With r2SCAN meta-GGA, we obtain for the (F_S–W_Mo) defect complex in 2H-MoS2 (P6_3/mmc) a charge-state transition level (0/+1) referenced to the VBM of 0.41 eV and a charge-state transition level (-1/0) referenced to the VBM of 1.06 eV.

With r2SCAN with HSE06 band edges, we obtain for the N_O defect in La2(SeO3)3 (Pnma) (Wyckoff 8d, x = 0.07, y = 0.04, z = 0.85) (remark: further charges may be stable) a charge-state transition level (+2/+3) referenced to the VBM of 0.51 eV, a charge-state transition level (+2/+3) under the CBM of 4.54 eV, a charge-state transition level (+1/+2) referenced to the VBM of 1.02 eV, a charge-state transition level (+1/+2) under the CBM of 4.03 eV, a charge-state transition level (-1/+1) referenced to the VBM of 1.90 eV and a charge-state transition level (-1/+1) under the CBM of 3.15 eV.